| Crystal | Symmetry | System | Functional | RMS atomic displacement from lattice sites [angstrom] | Largest principal strain against the perfect crystal at equal volume (in any cell, uncertain by up to 2 points) [%] |
|---|---|---|---|---|---|
| hexagonal pentatitanium trisilicide | #193 | Ti randomly substituted for Si, 17% of Si sites, equivalent to 6.2 per 100 total lattice sites | DFT-PBEsol | 0.11 | 0.7 |